## decomposition of surface-bound SiH₂Cl₂ to surface-bound SiHCl₂ and H on Si-terminated IrSi(011) (b < a < c) bearing an Ir precoverage of 19.1 per nm², 1.57 nm² cell
RPBE//rev-vdW-DF2 results
remark: the saddle is mainly another motion than the bond's breaking; the clean surface's value is doubtful
energy of the transition state less that on the clean surface, both relative to the gas: -0.02 eV

## low quartz (SiO₂), phosphorus dopant on a silicon site complexed with the silicon vacancy (P_Si–V_Si), net spin 1 μB at charge 0 and 0 μB at charge -1, in a metastable form at charge -1
DD-r2SCAN results
remark: one vibration describes it poorly; such values missed their lab check
Huang Rhys factor (charge 0, from the geometry of charge -1): 59
effective phonon energy (charge 0, along the 0/-1 configuration coordinate): 34 meV
Huang Rhys factor (charge -1, from the geometry of charge 0): 45
effective phonon energy (charge -1, along the 0/-1 configuration coordinate): 47 meV
emission width at 0 K (hole capture at charge -1): 0.63 eV

## TiAl3 (space group I4/mmm), K migration by the vacancy mechanism, on Al's site, paired with a vacancy of Al
DFT-r2SCAN results
remark: not checked against measurements; activation energies built on it missed their lab check
migration barrier (within the (001) plane): 1.83 eV
upper bound on the migration barrier (in all three dimensions): 2.57 eV
top of the highest hop in which the guest moves (above the lowest guest-vacancy pair): 1.83 eV

## vacancy-compensated Hf-doped Al₀.₇₅Sc₀.₂₅N in the layered hexagonal phase, kept flat, with 6.25% Hf and 2.08% vacancies per cation site, clamped to the wurtzite phase's (0001) plane at -1% biaxial strain, one quasi-random Al32Sc12Hf3N48 cell
r2SCAN+rVV10 results
remark: not checked against measurements
lattice constant a: 3.241 Å
lattice constant c: 4.549 Å

## the gas-phase reaction ZrCl3(O2CH) → ZrCl3 + O2CH
a collision-limit estimate on CCSD(T)//PBE0-D3(BJ) results
remark: not checked against measurements; a large T1 diagnostic; the program warned about an electronic state
log10 of an upper bound on the high-pressure rate constant in s⁻¹ (200 °C): -38.2
log10 of an upper bound on the high-pressure rate constant in s⁻¹ (300 °C): -28.3
log10 of an upper bound on the high-pressure rate constant in s⁻¹ (400 °C): -21.3

## Mo (space group Im3̄m), ordered Zn-for-Mo substitution (1 per 16 Mo sites), neutral Mo15Zn cell of symmetry Pm-3m, in tension along [100], other stresses relaxed
DFT-r2SCAN results
transverse strain (along [010], at 15% tensile strain): -4.6 %

## monoclinic HfO2 (space group P21/c), Y on Hf's site next to interstitial Cu, charge -1, spin 1/2, about C1 symmetry, nucleus: Hf with 7 O at 2.08 to 2.27 Å and 1 Cu at 2.70 Å, 2.7 Å from the atom with the most spin
DD-PBE0 on HSE06 geometries results
remark: hardly checked against measurements for such a metal; this charge is never the stable one; the orbital term is left out, and may be large; the isotropic part lacks core polarization
isotropic ¹⁷⁷Hf hyperfine coupling a: -0.45 MHz
axial ¹⁷⁷Hf hyperfine coupling b (A∥ = a + 2b): 4.30 MHz

## bare Ru(0001), surface Ru atom (bonded to 9 Ru, and to C of the adsorbate; 0.1 Å above the adsorbate-free surface's top heavy atom) beside intact adsorbed Co(CO)3(NO), coverage 0.99 per nm²
RPBE ΔSCF on r2SCAN+rVV10 geometries results
remark: its lab check passed, but had no case like this; partly dissociated, with a bond stretched by over 18%
core-level Ru 3d5/2 binding energy (from the Fermi level, calibrated to one measured line): 279.74 eV
core-level Ru 3d5/2 binding-energy shift (relative to the substrate's own line): -0.26 eV

## diamond-cubic Ge, substitutional sulfur impurity complexed with a vacancy (S_Ge–V_Ge), at the measured lattice, charge +1, spin 1/2, about Cs symmetry, nucleus: Ge with 4 Ge at 2.44 to 2.48 Å, 5.85 Å from the atom with the most spin, mean of 2 alike
DFT-HSE06 results
remark: probably depends on the cell's size; sensitive to the k-mesh
net spin on the atom (in its Voronoi cell): 0.038 electrons
net s spin on the atom (in its PAW sphere): 0.004 electrons
net p spin on the atom (in its PAW sphere): 0.021 electrons

## 2H-MoSe₂ (space group P6₃/mmc), barium dopant on a molybdenum site (Ba_Mo), with the pure elements as reservoirs
DFT-HSE06 results
remark: a hybrid suits this metal reservoir poorly; not checked against measurements
formation energy with Fermi level in mid gap: 5.07 eV
most stable charge with Fermi level in mid gap: -1 e
formation energy with Fermi level at valence band top (charge +1): 5.47 eV
formation energy with Fermi level at valence band top (charge -1): 5.78 eV
formation energy with Fermi level at valence band top (charge -2): 6.68 eV

## amorphous SnO₂ with one added Ni atom, charge +2, Fermi level at mid-gap, mean over cells' lowest sites
HSE06 on r2SCAN geometries results
remark: not checked against measurements; a learned potential made the glass; charge or spin leaves the guest in some cells; an electronic state is unsure
solution energy (against a free Ni atom): -7.51 eV

## amorphous InGaO_x (In/Ga = 3/1), Ga atom (neighbours O at 1.84, 1.87, 1.91, 2.01 and 2.10 Å; nearest metal In at 3.04 Å; 2.38 Å from the defect) at an O vacancy (charge +2; the missing O was bonded to 3 In and 1 Ga; nearest metals In at 2.1 Å, Ga at 2.4 Å, In at 2.5 Å, In at 2.7 Å and Ga at 3.3 Å)
DFT-r2SCAN results
remark: not checked against measurements; a learned potential made the glass; without the cell's charged background, about 0.2 eV higher per unit of positive charge; with the core hole its sign may differ
initial-state Ga 1s binding-energy shift (relative to its element's mean in the defect-free film): 0.16 eV
initial-state Ga 1s binding-energy shift (relative to the same atom without the defect): 0.47 eV

## rock-salt CaO with 2 Mg for Ca in 16 formula units, one quasi-random cell, stress-free, space group Fmmm, pseudocubic axes a ≤ b ≤ c
DFT-PBEsol results
remark: the same calculation in r2SCAN+rVV10 missed its lab check
soft-mode frequency along a: 199 cm-1
soft-mode frequency along b: 188 cm-1
soft-mode frequency along c: 188 cm-1
soft-mode share of the ionic permittivity along a: 0.38
soft-mode share of the ionic permittivity along b: 0.13
soft-mode share of the ionic permittivity along c: 0.13

## Al-terminated γ-TiAl(110) surface with one topmost-layer Al atom replaced by Rh, indices of the four-atom cell
rev-vdW-DF2 results
height of Rh above the clean surface's top atoms: -0.26 Å
displacement of Rh from the lattice site: 0.26 Å
distance from Rh to the nearest Al: 2.49 Å
distance from Rh to the nearest Ti: 2.65 Å
Bader charge of Rh: -1.73 e
largest displacement of a host atom: 0.09 Å

## amorphous HfSiO₄ with one added Mn atom, charge +4, Fermi level at mid-gap, mean over cells' lowest sites
r2SCAN+rVV10 on r2SCAN geometries results
remark: not checked against measurements; a learned potential made the glass; charge or spin leaves the guest in some cells
solution energy (against bulk Mn): 3.36 eV
solution energy (against a free Mn atom): -0.10 eV

## HfO2/SiO2 on Si0.75Ge0.25(001) strained to Si, O atom (bonded to 2 Si at 1.61 to 1.63 Å with an angle of 159°; 2.3 Å from the defect's centre; 0.1 Å into the Si0.75Ge0.25 from the Si0.75Ge0.25/SiO2 interface at the channel's lower face) at a Si dangling bond (backed by two Ge and one O) with added S (charge 0; spin moment 1 μB; 0.8 Å into the amorphous SiO2 from the Si0.75Ge0.25/SiO2 interface at the channel's lower face) in a stack
PBEsol ΔSCF on HSE06 geometries results
remark: atoms' shifts narrowly missed their lab check; one small model of the interface; the alloy is an ordered stand-in; includes this model's interface dipole
initial-state part of the O 1s shift (relative to the mean line inside the amorphous SiO2 on the channel's upper face without the defect): -0.42 eV
final-state (screening) part of the O 1s shift (relative to the mean line inside the amorphous SiO2 on the channel's upper face without the defect): -1.27 eV

## amorphous InGaO_x (In/Ga = 1/2), O atom (neighbours Ga at 1.88 Å (which has 5 O), In at 2.11 Å (6 O), In at 2.14 Å (6 O), In at 2.43 Å (6 O)), defect-free, quenched sample 4, 1 eV broadening, energy scale calibrated to ZnO's measured peak
r2SCAN with half a core hole results
remark: such values missed their lab check; a learned potential made the glass
onset of the O K-edge absorption (where the cross-section reaches 0.25 Mb): 532.52 eV
centroid of the O K-edge absorption (over 528 to 548 eV): 538.80 eV
peak energy of the O K-edge absorption (1st of 4 peaks): 535.0 eV
peak energy of the O K-edge absorption (2nd of 4 peaks): 537.2 eV
peak energy of the O K-edge absorption (3rd of 4 peaks): 539.9 eV
peak energy of the O K-edge absorption (4th of 4 peaks): 542.1 eV

## amorphous GaZnO_x (Ga/Zn = 1/5), Ga atom (bonded to 4 O; to 5 O without the defect; 2.42 Å from the defect) at an O vacancy (charge 0; the missing O was bonded to 1 Ga and 2 Zn; nearest metals Zn at 1.6 Å, Zn at 1.6 Å, Ga at 2.4 Å, Zn at 2.7 Å and Zn at 2.8 Å)
DFT-r2SCAN results
remark: not checked against measurements; a learned potential made the glass; with the core hole its sign may differ
initial-state Ga 1s binding-energy shift (relative to its element's mean in the defect-free film): 0.48 eV
initial-state Ga 1s binding-energy shift (relative to the same atom without the defect): 0.40 eV

## aqueous cleavage of the Si-H bond of Si-H at a corner of a ten-atom cage cut from silicon and capped with H, as on a (111) face (a cluster model of silicon) by water (helped by H3PO4), 3 further explicit waters, etchant at 1 mol/L, associative path
ωB97M-V/SMD//B3LYP-D4 results
remark: this method missed its lab check
electronic energy of the reactant complex relative to the separated reactants: -33.0 kJ/mol
electronic energy of the first transition state relative to the separated reactants (Si-O forms and H transfer): 101.1 kJ/mol
electronic energy of the intermediate relative to the separated reactants (adduct): 103.6 kJ/mol
electronic energy of the second transition state relative to the separated reactants (Si-H breaks and 2 H transfers): 113.0 kJ/mol
electronic energy of the product complex relative to the separated reactants: -47.2 kJ/mol

## galena (PbS), interstitial silicon (Siᵢ), with the pure elements as reservoirs
r2SCAN+rVV10 with HSE06 band edges results
remark: a lower state may be missing; not checked against measurements
formation energy with Fermi level in mid gap: 1.31 eV
most stable charge with Fermi level in mid gap: 4 e

## elementary step CHC(O)CHCC* → CHCCHCC* + O* at the Al/Ru-terminated (110) surface of RuAl
rev-vdW-DF2 results
remark: this method missed its lab check
activation barrier from the adsorbed reactant: 0.69 eV

## CoSi (space group P2₁3), interstitial bromine diffusion, on the way Br takes a site of Co and pushes that atom out
RPBE on rescaled r2SCAN geometries results
remark: not checked against measurements; the small cell strains the interstitial, raising its energy; the small cell strains the saddle, raising its energy; an unconverged hop may be higher
migration barrier for diffusion in three dimensions (without zero-point energy): 0.96 eV
migration barrier for diffusion in three dimensions (with zero-point energy from r2SCAN): 0.96 eV

## (100) surface of aluminum, initially bare, with 0.8 fluorine atoms added per square nanometer, recoil ejection of AlF from the surface, kick along the outward normal to the group AlF as a whole with ligands that it shared with its neighbours, which has 8 Al-Al and 1 F-Al bonds to the surface and whose Al lies 1.16 Å below the highest atom, 1.27 nm² cell at 0 K
r2SCAN+rVV10 on r2SCAN geometries results
remark: the same calculation in r2SCAN missed its lab check on differences between elements' cohesive energies
frozen-atom removal energy (to take neutral AlF far away with every atom frozen): 3.02 eV

## SiO2 on Si3N4, added O atom (bonded to 2 Si at 1.62 Å with an angle of 150°; 2.4 Å into the amorphous Si3N4 from the interface) at interstitial O (charge 0; 2.4 Å into the amorphous Si3N4 from the interface) in a stack
PBEsol ΔSCF on HSE06 geometries results
remark: atoms' shifts narrowly missed their lab check; one small model of the interface; atoms move off their sites; includes this model's interface dipole
core-level O 1s binding-energy shift (relative to the mean line inside the amorphous SiO2 without the defect): -0.73 eV
initial-state part of the O 1s shift (relative to the mean line inside the amorphous SiO2 without the defect): -0.04 eV
final-state (screening) part of the O 1s shift (relative to the mean line inside the amorphous SiO2 without the defect): -0.69 eV

## A-La₂O₃, germanium dopant on a lanthanum site (Ge_La), charge -2, spin 1/2, about C1 symmetry, nucleus: Ge with 2 O at 1.94 to 1.98 Å and 1 La at 3.25 Å, part of the defect and with the most spin
PBEsol on HSE06 geometries results
remark: this charge is never the stable one; the sign means little, as η is near 1
quadrupole coupling eQVzz/h of ⁷³Ge: 35.7 MHz

## W (space group Im-3m), Re on W's site at the 1/2⟨111⟩ screw dislocation, Burgers vector 1/2⟨111⟩, line along ⟨111⟩, one defect per 8.2 Å of line
DFT-PBEsol results
distance from Re to its nearest atom (at the core): 2.65 Å
Löwdin charge of Re (at the core): 0.19 e
distance of its best site from the core's centre: 1.5 Å
excess Voronoi volume of its best site in the clean core: 3.4 %

## CH₃CHI on Cl/Ir(111) at an Cl precoverage of 7.8 atoms/nm², 1.03 nm² cell
RPBE//rev-vdW-DF2 results
remark: the same calculation in rev-vdW-DF2 missed its lab check on clean surfaces; the search may have missed a lower arrangement of the layer
formation energy (against CH4(g), HI(g) and H2(g)): 3.66 eV

## HCl adsorbate on Si-terminated TaSi₂(101̄2) bearing 9.2 Cl atoms nm⁻², 1.53 nm² cell
rev-vdW-DF2 results
remark: the surface itself rearranges; the layer has a lower arrangement that the search missed; may include a further rebuilding of the surface; the layer is metastable
Cl-H bond length within the adsorbate: 1.30 Å

## thermal ALD of MoSi2 on Si-terminated tetragonal MoSi2(112) from MoF6, then SiH2I2, doses: 10 Pa for 2 s then 100 Pa for 10 s, with 5 s purges
a mean-field microkinetic model on rev-vdW-DF2 (worse than guessing on published processes) results
remark: this model missed its lab check; saturation is unsure, as dense layers rebuild the surface; no growth of MoSi2; that may be false, as this functional puts deposition too far uphill; not yet steady
net Mo growth per cycle (400 °C): 0.00 atoms/nm²
net Si growth per cycle (400 °C): 0.00 atoms/nm²

## β-Si₃N₄ (space group P6₃/m), antisite silicon on the nitrogen sublattice complexed with antisite silicon on the nitrogen sublattice (Si_N–Si_N), in its lowest form at each charge
DFT-HSE06 results
remark: not checked against measurements
lowest principal value of the elastic dipole (positive if it expands the crystal) (charge 0): 23.7 eV
middle principal value of the elastic dipole (positive if it expands the crystal) (charge 0): 63.8 eV
highest principal value of the elastic dipole (positive if it expands the crystal) (charge 0): 63.8 eV

## a-In–Ga–Zn–O with cation ratio In:Ga:Zn = 1:1:2, Ga atom (bonded to 4 O; 2.43 Å from the defect) at interstitial H (charge -1; as H on metal; nearest metals Ga at 1.7 Å, Zn at 1.8 Å, Zn at 2.3 Å, Ga at 2.4 Å and Ga at 3.5 Å)
DFT-r2SCAN results
remark: not checked against measurements; a learned potential made the glass; usually not the lowest form at this charge; without the cell's charged background, about 0.2 eV higher per unit of positive charge; with the core hole its sign may differ
initial-state Ga 1s binding-energy shift (relative to its element's mean in the defect-free film): -0.15 eV
initial-state Ga 1s binding-energy shift (relative to the same atom without the defect): -0.15 eV

## adsorbate-free AlN(101̄0), reaction Si2Cl6 → SiCl3* + SiCl3* (dissociative adsorption; SiCl3 = trichlorosilyl), 0.93 nm² cell
RPBE//r2SCAN+rVV10 results
remark: not checked against measurements
reaction energy (from the separated reactants to the product): -1.14 eV